Q: What does RPBE//r2SCAN+rVV10 give for the reaction PH2* → PH* + H* (decomposition of an adsorbed fragment; the group's H moves to a surface Si atom that is two bonds from its site) at two neighbouring top atoms (Si-PH2 and bare Si) on otherwise H-covered 4H-SiC(0001) (slab model with a 0.98 nm² lateral cell) (remark: r2SCAN+rVV10 missed its lab check on barriers)?
A: The activation barrier is 0.35 eV and the reverse barrier is 0.60 eV.

Q: What does a collision-limit estimate on PBE0-D3(BJ) give for the gas-phase reaction Be(NMe2)2 → Be(NMe2) + NMe2 (remark: not checked against measurements)?
A: The log10 of an upper bound on the high-pressure rate constant in s⁻¹ (200 °C) is -24.9, the log10 of an upper bound on the high-pressure rate constant in s⁻¹ (300 °C) is -17.1 and the log10 of an upper bound on the high-pressure rate constant in s⁻¹ (400 °C) is -11.6.

Task: estimate the transition-state theory on ωB97M(2)//PBE0-D3(BJ) result for the gas-phase reaction ZrCp(OtBu)3 → ZrCp(OH)(OtBu)2 + Me2C=CH2 (remark: not checked against measurements).
Answer: log10 of the high-pressure rate constant in s⁻¹ (200 °C) -15.0, log10 of the high-pressure rate constant in s⁻¹ (300 °C) -10.1 and log10 of the high-pressure rate constant in s⁻¹ (400 °C) -6.6

Q: What does r2SCAN on HSE06 geometries give for an Al_Hf-V_O pair in HZO in Pc (polar orthorhombic phase, Hf and Zr in alternate (001) planes, charge +2, spin 1/2, on the O site with 2 Hf and 2 Zr at a mean 2.19 Å, about C1 symmetry, nucleus: Al with 6 O at 1.91 to 1.96 Å, part of the defect, 1.94 Å from the atom with the most spin) (remark: the isotropic part lacks core polarization)?
A: The isotropic ²⁷Al hyperfine coupling a is -24.8 MHz and the axial ²⁷Al hyperfine coupling b (A∥ = a + 2b) is 0.78 MHz.

Task: estimate the r2SCAN on r2SCAN+rVV10 geometries result for a C atom (in C2H6N; bonded to 3 H and N; one of 2 alike) of reacted Sn(NMe2)4 (split into C6H18N3Sn (on Co and Si) and C2H6N (on Si)) on (111)-oriented CoSi2 with a bare surface ending in the atomic planes Si, Co, Si (coverage 0.91 × 10¹⁴ cm⁻²) (remark: other products may be lower).
Answer: Bader charge of C (ground state) 0.37 e, Bader charge of C (with the core hole, counting its charge) -0.76 e, adsorbate's gain of Bader electrons with the core hole (which overstates the charge transfer) 0.49 and range of the initial-state C 1s shifts over the like atoms (highest less lowest) 0.06 eV

Q: What does DFT-r2SCAN give for C2/m β-Ga2O3 with 4.17% Zr-for-Ga substitution (1.6×10²¹ dopants per cm³) (dopants: neutral and periodic, site neighbors: 6 O, lattice: undoped r2SCAN, site symmetry: m, SOC: off) (remark: not checked against measurements)?
A: The number of free electrons per dopant is 1.

Task: estimate the r2SCAN + spin-orbit coupling + Boltzmann transport with a constant mean free path result for YMgPd in P-62m (r2SCAN structure) (remark: the same calculation in r2SCAN missed its lab check; the mean Hall coefficient's sign depends on the scattering that is assumed; so anisotropic that a polycrystal's value can lie far from the mean).
Answer: ordinary weak-field Hall coefficient at 295 K (negative if electron-like) (field along a) -0.889 ×10⁻¹⁰ m³/C, ordinary weak-field Hall coefficient at 295 K (negative if electron-like) (field along c) 1.41 ×10⁻¹⁰ m³/C and ordinary weak-field Hall coefficient at 295 K (negative if electron-like) (averaged over directions) -0.122 ×10⁻¹⁰ m³/C

Q: What does PBEsol ΔSCF on r2SCAN+rVV10 geometries give for a surface N atom (bonded to 2 Si, and to Hf of the adsorbate; 1.4 Å below the adsorbate-free surface's top heavy atom) beside the adsorbed product of the step N-HfCl(NH2)2* + NH3 → N-Hf(NH2)3* + HCl (earlier: HfCl4 binds at N-H and loses Cl as HCl, then NH3 replaces the grafted group's Cl with NH2, releasing HCl (twice)) on β-Si3N4(0001) surface with 6.0 NH2 and 6.0 NH groups per nm² (coverage 0.67 × 10¹⁴ cm⁻²) (remark: its lab check passed, but had no case like this; the product may have lower forms)?
A: The core-level N 1s binding energy (from the vacuum level of the adsorbate-free surface, calibrated to one measured line) is 399.92 eV and the core-level N 1s binding-energy shift (relative to the substrate's own line) is -0.63 eV.

Task: estimate the DD-r2SCAN result for Te on O's site in monoclinic ZrO2 in P21/c (on the O site with 3 Zr neighbours at a mean 2.09 Å, net spin 0 μB at charge +2 and 1 μB at charge +1, in a metastable form at charge +1) (remark: it has rearranged away from the named sites; one charge is never the lowest (negative U)).
Answer: transition level above valence band (+2/+1) 3.66 eV and transition level below conduction band (+2/+1) 2.35 eV

Q: What does HSE06 ΔSCF on r2SCAN+rVV10 geometries give for a C atom (bonded to 2 H, N and C) of gaseous 1-dimethylamino-2-methyl-2-propanol (Hdmamp) (free gas-phase molecule)?
A: The core-level C 1s binding energy (from the vacuum level, calibrated to one measured line) is 291.09 eV and the core-level C 1s binding-energy shift (relative to C bonded to 4 H in gaseous CH4) is 0.25 eV.

Task: estimate the PBE0-D3(BJ)/SMD//B3LYP-D4 with no outer waters result for the aqueous conversion of [Mg(C2H6O7P2)(H2O)4] (octahedral, singlet, ligand bound by 2 phosphoryl O, protonated at alcohol O and phosphoryl O ×2) to [Mg(C2H6O7P2)(H2O)5] (octahedral, singlet, ligand bound by 1 phosphoryl O, protonated at alcohol O and phosphoryl O ×2) (balanced by liquid water; ligand, in any protonation state: 1-hydroxyethane-1,1-diphosphonate) (remark: not checked against measurements).
Answer: standard Gibbs energy change at 25 °C 1.6 kJ/mol

Q: What does rev-vdW-DF2//r2SCAN+rVV10 give for the reaction MoCl5 → MoCl4* + Cl* at a full inhibitor layer of butanoic acid (bound by nPrCOOH → C4H7O* + O* + ½ H2; 3.9 per nm²) on pristine Mo(110) (1.54 nm² of surface per supercell) (remark: not checked against measurements; other bonds change too; the inhibitors move aside, over an unknown barrier)?
A: The reaction energy (from the separated reactants to the adsorbed products) is -1.05 eV.

Q: What does DFT-PBEsol give for wurtzite GaN with Zn on 4.17% of the cation sites and Ta on 2.08% of the cation sites (stress-free, one quasi-random Ga45Zn2TaN48 cell) (remark: not checked against measurements)?
A: The longitudinal sound speed along c at open circuit is 7.71 km/s.

Task: estimate the PBEsol (partly with r2SCAN force constants) + T-matrix and Boltzmann transport result for S on Si's site in diamond cubic Si in Fd-3m (charge +1, 1 unpaired electron, no free-carrier scattering, 1e20 defects/cm³) (remark: the same calculation in r2SCAN missed its lab check on dopants that give free carriers; leaves out scattering by the defect's spin or reorientation; from a small supercell, whose images affect the defect strongly).
Answer: lattice thermal conductivity at 300 K (free paths limited by boundaries to 20 nm) 12.0 W/(m K), lattice thermal conductivity at 300 K (free paths limited by boundaries to 100 nm) 22.0 W/(m K) and lattice thermal conductivity at 300 K (free paths limited by boundaries to 1000 nm) 35.4 W/(m K)

Task: estimate the LC-ωPBE-D3(BJ)/SMD//B3LYP-D4 result for Si-N bond breaking by H2O in the water-solvated Si(NH2)3-NHCH3 cluster model of SiCN (associative mechanism, in pure water, 3 extra water molecules treated explicitly) (remark: this method missed its lab check).
Answer: Gibbs energy of the reactant complex relative to the separated reactants (25 °C) 4.7 kJ/mol, Gibbs energy of the first transition state relative to the separated reactants (Si-O forms, 25 °C) 60.6 kJ/mol, Gibbs energy of the intermediate relative to the separated reactants (adduct, 25 °C) -14.3 kJ/mol, Gibbs energy of the second transition state relative to the separated reactants (Si-N breaks, 25 °C) -4.7 kJ/mol and Gibbs energy of the product complex relative to the separated reactants (25 °C) -62.7 kJ/mol

Q: What does DFT-PBEsol give for tetragonal (P42/nmc) ZrO2 with Ca on 3.12% of the cation sites, compensating vacancies on 1.56% of the O sites and uncompensated vacancies on 1.56% of the O sites (stress-free, one quasi-random Zr31CaO62 cell) (remark: the same calculation in r2SCAN+rVV10 missed its lab check)?
A: The mean static permittivity (at fixed strain) is 50.3, the lowest principal static permittivity (at fixed strain) is 21.8, the middle principal static permittivity (at fixed strain) is 61.0 and the highest principal static permittivity (at fixed strain) is 67.9.

Task: estimate the ωB97M-V//r2SCAN+rVV10 result for the reaction BuCCH → C6H9* + H* (by C-H scission; BuCCH = 1-hexyne) on OH-terminated amorphous Al2O3 (7.2 OH nm⁻²) (1.11 nm² of surface per supercell) (remark: r2SCAN+rVV10 missed its lab check on barriers; a lower path may exist; includes a surface proton's move; one patch of a glass that a learned potential made; the slab has a lower form).
Answer: activation barrier (from the adsorbed state) 1.54 eV

Task: estimate the r2SCAN+rVV10 result for the band of the bend of OH bonded to two Hf (the 3rd highest in wavenumber of 3 such; one mode per cell) at the reacting site after the step OH* + EtSH → SEt* + H2O on hydroxylated monoclinic HfO2(-111), with 2.3 terminal OH and 2.3 bridging OH per nm² (1.3 nm² cell) (remark: not checked against measurements; the product may have lower forms).
Answer: infrared intensity (per cell, field normal to the surface) 4.0 km/mol

Task: estimate the transition-state theory on r2SCAN+rVV10 (no better than guessing on published processes) result for the initial uptake of RuO4 after the inhibitor diethyl sulfide (100 Pa; a layer with a one-molecule gap in each cell wherever it stays) on bare Cu(111) versus methylated amorphous SiO2 (a model of SiOCH), with 2.8 Si-CH3 and 1.4 OH per nm² (precursor at 10 Pa) (remark: this method missed its lab check on sticking probabilities; first steps on ideal surfaces, not a film's selectivity; one patch of a glass that a learned potential made; the slab may have a lower form; this approach missed its lab check on selectivity; uptake on Cu(111) is rough; uptake on SiOCH may be too low).
Answer: log10 of the uptake rate on Cu(111) over that on SiOCH (150 °C) 13.2, log10 of the uptake rate on Cu(111) over that on SiOCH (250 °C) 11.5 and log10 of the uptake rate on Cu(111) over that on SiOCH (350 °C) 10.2

Task: estimate the transition-state theory on r2SCAN+rVV10 result for the reaction Hf-O + H2 → Hf-H + H-O of one molecule with one Hf-O bond in HfSiO4 with an amorphous structure (one scissile bond of 2.1 Å selected for a low-lying transition state, with 5 O around the target Hf and 3 Hf around the leaving O, whose other bonds are at 97° and 108° to it) (remark: not checked against measurements; a learned potential made the glass; the search is unsure in glasses with a metal; rough, as the saddle's unstable mode wasn't resolved; the attacked bond doesn't fully break; no tunnelling or back reaction).
Answer: log10 of the rate constant in s⁻¹ (once the molecule is beside the bond, 400 °C) 4.4, log10 of the rate per bond in s⁻¹ (in equilibrium with the gas at 1 bar, 400 °C) -1.3, log10 of the rate constant in s⁻¹ (once the molecule is beside the bond, 900 °C) 7.4 and log10 of the rate per bond in s⁻¹ (in equilibrium with the gas at 1 bar, 900 °C) 2.0

Task: estimate the r2SCAN+rVV10 result for CO/H(1 ML, fcc)/Ru(0001) (not dissociated, surface concentration 0.99E14 cm-2).
Answer: shortest bond from adsorbate C to surface Ru 1.84 Å and largest change in C-O bond length on adsorption 0.021 Å

Task: estimate the DFT-r2SCAN result for an O atom (bonded to 1 In, 1 Ga and 2 Zn; 3.20 Å from the defect) at interstitial H (charge +1; as a hydroxyl; nearest metals Zn at 2.5 Å, Zn at 2.6 Å, In at 2.8 Å, Zn at 2.9 Å and Zn at 3.0 Å) in amorphous 2:1:2 indium-gallium-zinc oxide (remark: such values missed their lab check; a learned potential made the glass).
Answer: quadrupole coupling C_Q of ¹⁷O 1.46 MHz and field-gradient asymmetry η 0.68

Q: What does LAK on r2SCAN geometries give for a Zn atom (bonded to 4 O; 2.66 Å from the defect) at interstitial H (charge -1; as a hydroxyl; nearest metals Zn at 2.7 Å, Ga at 2.7 Å, Zn at 2.7 Å, In at 2.8 Å and In at 3.0 Å) in amorphous 4:2:3 indium-gallium-zinc oxide (remark: such values missed their lab check; a learned potential made the glass; metals trap two of the electrons, and in HSE06 such forms are almost never as stable as charge +1; includes a lasting rearrangement of the glass)?
A: The quadrupole coupling C_Q of ⁶⁷Zn is 26.2 MHz.

Q: What does PBEsol + Landauer transport give for the (21-31) twin boundary in AlB2-type TiB2 (remark: the same calculation in r2SCAN missed its lab check on pure metals' clean boundaries; its magnetic state is unsure)?
A: The specific resistance of one spin channel alone (spin up) is 8.80 fΩ m² and the specific resistance of one spin channel alone (spin down) is 10.2 fΩ m².

Task: estimate the DFT-PBEsol result for a rutile cell of 16 TiO2 formula units with 2 Ti replaced with Al and 1 O atom removed (T = 0 K, constant strain, monodomain, one unstressed quasi-random cell of Cm symmetry, axes as in the ideal rutile cell with a ≤ b) (remark: the same calculation in r2SCAN+rVV10 missed its lab check; the cell is polar, so this may be a frozen ferroelectric's response; undoped rutile TiO2 comes out much too soft).
Answer: permittivity between fields of ±1 MV/cm (along c) 196, polarization induced by 1 MV/cm (along c, in the stiffer sense) 15.03 μC/cm², energy density stored at 1 MV/cm (along c, in the stiffer sense) 6.50 J/cm³, polarization induced by 1 MV/cm (along c, in the softer sense) 19.44 μC/cm² and energy density stored at 1 MV/cm (along c, in the softer sense) 8.23 J/cm³

Q: What does ωB97M-V/SMD//B3LYP-D4 with no outer waters give for [VCl2(OH)(H2O)3]⁺ in aqueous solution (octahedral, S = 1/2)?
A: The lowest Wiberg bond order from V to Cl is 0.67, the highest Wiberg bond order from V to Cl is 0.69, the Wiberg bond order from V to hydroxide is 1.38, the lowest Wiberg bond order from V to water is 0.30 and the highest Wiberg bond order from V to water is 0.42.

Q: What does LAK on r2SCAN geometries give for an O atom (bonded to 3 In; to 4 In without the defect; 1.91 Å from the defect) at interstitial H (charge -1; as a hydroxyl; nearest metals In at 2.5 Å, Zn at 2.7 Å, In at 2.7 Å, In at 2.8 Å and Zn at 3.1 Å) in amorphous In-Ga-Zn oxide (In:Ga:Zn = 3:1:1) (remark: such values missed their lab check; a learned potential made the glass; it may ionize in a larger cell; metals trap two of the electrons, and in HSE06 such forms are almost never as stable as charge +1)?
A: The quadrupole coupling C_Q of ¹⁷O is 3.58 MHz.

Q: What does DFT-r2SCAN give for w-GaN:Lu with Lu at 8.33% of cation sites ((0001) epitaxial film, biaxial strain of -1%, alloy modelled by one Ga44Lu4N48 SQS, spatially uniform P reversal passing through hexagonal BN-like layers) (remark: not checked against measurements)?
A: The switching barrier is 553.5 meV per formula unit, the energy of the reversed state relative to the start, with the dopants left in place is 0.1 meV per formula unit and the spontaneous polarization (half the charge switched along c) is 132.3 μC/cm².

Q: What does HSE06 on r2SCAN geometries give for an O atom (bonded to 1 In and 2 Zn; 3.48 Å from the defect) at an O vacancy (charge +2; the missing O was bonded to 1 In and 3 Zn; nearest metals Zn at 2.0 Å, Zn at 2.2 Å, Zn at 2.5 Å, In at 2.6 Å and Zn at 3.4 Å) in amorphous In-Zn oxide (In:Zn = 1:1) (remark: such values missed their lab check; a learned potential made the glass)?
A: The quadrupole coupling C_Q of ¹⁷O is 3.74 MHz.

Task: estimate the r2SCAN+rVV10 result for Te_Se point defect in suspended monolayer 1T-PtSe2.
Answer: most stable charge with Fermi level in mid gap 0.00 e

Task: estimate the RPBE on r2SCAN+rVV10 geometries result for ferroelectric t-PbTiO3(001) (P4mm) between (001)-oriented platinum plates with no voltage across them (17 cation planes thick, ending in PbO, fcc Pt strained to fit the film, abrupt single-domain model, with Ca in place of all the outermost cations at its top interface, polarized toward the top interface) (remark: not checked against measurements; carriers spilled into the film in r2SCAN+rVV10, so barriers and fields reflect a pinned band edge, not the interface).
Answer: out-of-plane electric field in the film (negative if it opposes the polarization) -3.9 MV/cm

Q: What does ωB97M-V//ωB97X-D3(BJ) give for the gas-phase dissociation GeCl2(OtBu) → GeCl(OtBu) + Cl (remark: not checked against measurements)?
A: The bond dissociation energy at 0 K is 1.85 eV.